DFT results

Ti₃NbCN₃ (No. 160) | r²SCAN | electronic density of states near the Fermi level (within about 0.2 eV): 0.375 states/eV per atom
CaZnAl₂ (No. 166) | GGA-PBEsol | direction-averaged ρλ: 14.61 10⁻¹⁶ Ω m² | ab-plane ρ × λ: 14.30 10⁻¹⁶ Ω m² | (ρλ)_c: 15.29 10⁻¹⁶ Ω m² | Voigt-Reuss-Hill Poisson ratio ν_VRH: 0.237 | longitudinal wave velocity of the polycrystalline aggregate: 5.426 km/s | vt (polycrystal): 3.187 km/s